Computed values

Si(100)-(2×1):H with one H per dimer atom, reaction Mo(CO)6 → Mo(CO)5* + CO, A = 1.18 nm² per cell | r2SCAN+rVV10 | dTS(Mo–C) of the bond cleaved in the reaction: 3.03 Å | lower bound on the imaginary frequency along the reaction coordinate at the transition state: 97 cm^-1 | zero-point energy correction to the transition-state energy relative to the separated reactants: -0.04 eV
clean C54-TiSi2(001), reaction Mo(CO)6 → Mo(CO)5* + CO* (with further changes of bonds), A = 1.57 nm² per cell | r2SCAN+rVV10 (remark: other bonds change too; the slab has a lower form) | dTS(Mo–C) of the bond cleaved in the reaction: 2.44 Å | lower bound on the imaginary frequency along the reaction coordinate at the transition state: 83 cm^-1 | zero-point energy correction to the transition-state energy relative to the separated reactants: -0.07 eV
clean Co(0001), reaction Mo(C6H6)2 → Mo(C6H6)* + C6H6*, A = 0.84 nm² per cell | r2SCAN+rVV10 (remark: crowded by its periodic images; the saddle covers only part of the step) | smallest of the 6 scissile molybdenum–carbon bond distances at the transition state: 2.96 Å | longest molybdenum–carbon distance in the transition state among the 6 such bonds broken in the reaction: 4.71 Å | lower bound on the imaginary frequency along the reaction coordinate at the transition state: 27 cm^-1